According to HSE06, ZnGa3ON3 [P1, no. 1] has a theoretical min. direct gap of 0.85 eV, a theoretical energy gap including spin-orbit interaction of 0.85 eV and a theoretical lowest direct bandgap including spin-orbit interaction of 0.85 eV.

According to r2SCAN, KTlSn2F6 [C2/c, no. 15] has a theoretical min. direct gap of 3.35 eV and a theoretical energy gap including spin-orbit interaction of 3.11 eV.